TiTaC2 (space group P4/mmm, tetragonal) by r²SCAN → bulk modulus K 305 GPa
dizirconium silicide (Zr2Si) (space group I4/mcm, tetragonal) by r²SCAN → density 6.01 g/cm³, energy above the convex hull of competing phases -46 meV per atom, cohesive energy per atom 6.18 eV atom⁻¹, DOS(E_F) 0.44 per eV per atom; vs observed: density 6.04 g/cm³ (Al2Cu type)
tetragonal barium cyanamide (112) by r²SCAN → surface formation energy 0.51 J/m²
h-magnesium oxide (space group P63/mmc, hexagonal) by r²SCAN → density 3.04 g/cm³, energy above the convex hull of competing phases 62 meV per atom, cohesive energy per atom 5.19 eV atom⁻¹; vs observed: MgO (Fm-3m): density 3.58 g/cm³ (Irtran 5), cohesive energy 1000 kJ/mol, or 5.182 eV per atom (not a direct heat of vaporisation)